harmonic transition-state theory on RPBE//rev-vdW-DF2 gives the reaction O3* → O2* + O* on Ru(10-15) precovered with 2.4 Me-amd per nm² (1.69 nm² cell, Me-amd: N,N'-dimethylacetamidinate) (remark: an adsorbed state may be short-lived; it may split as it lands; no saddle, as the path falls straight to the products; may be too fast, as any rise to the separated fragments isn't counted; a reactant or product has no intact minimum) a log10 of the reverse reaction rate per site in s⁻¹ at unit coverages and 300 °C of -7.5.

harmonic transition-state theory on optB88-vdW//rev-vdW-DF2 gives the reaction CO* → C* + O* on Si-terminated NbSi2(10-12) precovered with 11.7 O per nm² (1.53 nm² cell) (remark: the same calculation in rev-vdW-DF2 missed its lab check on clean surfaces' barriers; the surface itself rearranges; the layer has a lower arrangement that the search missed; may include a further rebuilding of the surface) a log10 of the reverse reaction rate per site in s⁻¹ at unit coverages and 300 °C of 1.9.

harmonic transition-state theory on optB88-vdW//rev-vdW-DF2 gives the reaction Cu(dmap)* → Cu(CH3N(CH2)CH2CH(CH3)O)* + H* on Al/Cu-terminated θ-CuAl2(101) (dmap: 1-dimethylamino-2-propoxide) (remark: the same calculation in rev-vdW-DF2 missed its lab check on barriers; the surface itself rearranges) a log10 of the reverse reaction rate per site in s⁻¹ at unit coverages and 300 °C of -0.3.

harmonic transition-state theory on RPBE//rev-vdW-DF2 gives SiH₂Cl₂* → SiH₂Cl* + Cl* on tetragonal WSi₂(112), Si-terminated, 4.0 N(CH₃)₂ nm⁻² precoverage (1.24 nm² cell) (remark: the barrier may be too high, as the path starts above the reactants' lowest state) a log10 of the reverse reaction rate per site in s⁻¹ at unit coverages and 300 °C of -4.8 and a log10 of the probability of reaction per impinging gas molecule at 300 °C, provided the layer does not block it of -25.1.